Computed values

## Mg3Pd4Al [I4/mmm]
GGA-PBEsol results
lowest optical-branch frequency at the BZ center (negative for an imaginary mode): 104.6 cm-1

## Ag2CuAu9 [C2/m]
PET-OMat-S (machine-learned potential) results
K_0: 124 GPa

## PdPb3P4 [I-42m]
optB86b-vdW results
remark: doubtful: it includes the strain energy of another functional's geometry
E_form: 0.18 eV per atom

## LaMn3O4 [Pm-3n]
HSE results
remark: without LO-TO splitting
top zone-centre optical mode: 455 cm-1

## Ga5AlN3P3 [Cm]
PET-MAD-S 1.6 (machine-learned potential) results
K_0: 120 GPa

## AuNiSn [P-62m]
HSE results
calculated energy band gap: 0.00 eV

## FeCo [Pnma]
LDA results
magnetic moment per atom: 2.09 μ_B/atom
experiment: FeCo (CsCl type (B2), Pm-3m): saturation moment per atom 2.35 μB (atomically ordered)

## Ba2CoAgN [P4/mmm]
r²SCAN results
elastic stiffness constant C33: 230.1 GPa
elastic stiffness constant C44: 19.26 GPa
Poisson's ratio (Voigt–Reuss–Hill average): 0.286
v_L (polycrystal): 3.977 km/s
transverse wave speed c_T in a polycrystalline solid: 2.177 km/s
Debye characteristic temperature from elastic data: 251.5 K

## manganese aluminum (MnAl) [Pm-3m], biaxially strained by +1% in the (110) plane, cell otherwise fixed
r²SCAN results
density of electronic states g(E) within roughly 0.2 eV on either side of the Fermi level: 0.507 states/eV per atom
average Fermi velocity: 5.608 10⁵ m/s
electron spin polarization in an energy window around E_F: -40.71 %
max. atomic spin moment m_s: 3.379 μB
E(ε) − E(0): 2.472 meV/atom
average in-plane stress (tensile positive): 2.535 GPa
experiment: unstrained MnAl (τ, P4/mmm): ordered moment 1.94 μB (for Mn)

## 1T-platinum disulfide
optB88-vdW results
modulus of rigidity (Hill average): 33.34 GPa
Young's modulus E in the Hill approximation: 81.50 GPa
elastic stiffness constant C11: 191.8 GPa
elastic stiffness constant C12: 59.11 GPa
elastic stiffness constant C13: 27.60 GPa

## In2STe2 [P2/m]
rev-vdW-DF2 results
density of electronic states g(E) within roughly 0.2 eV on either side of the Fermi level: 0.327 states/eV per atom

## Pb5C2Ge3 [R3m]
PET-OMAD-S (machine-learned potential) results
elastic stiffness constant C44: 15.50 GPa
Poisson's ratio (Voigt–Reuss–Hill average): 0.343
v_L (polycrystal): 2.980 km/s
transverse wave speed c_T in a polycrystalline solid: 1.457 km/s
Debye characteristic temperature from elastic data: 164.4 K

## zinc-blende CdS [F-43m], +1.5% shear strain between [110] and [001]
GGA-PBEsol results
effective mass of electrons: 0.11 mₑ
experiment: unstrained CdS (P63mc): electron mass 0.2 m_e (0 K)

## Co8Fe4Si3Ge [Pm-3m]
optB88-vdW+SOC results
magnetic moment per atom: 1.29 μ_B/atom

## Mn5Fe2Ni7 [P4/mmm], +1.2% (001) biaxial strain
MEAM (force field) results
E(ε) − E(0): 0.935 meV/atom
average in-plane stress (tensile positive): 1.121 GPa

## L12 PtCo3, lattice parameters set to PtCu3 values
WC results
magnetic moment per atom: 1.42 μ_B/atom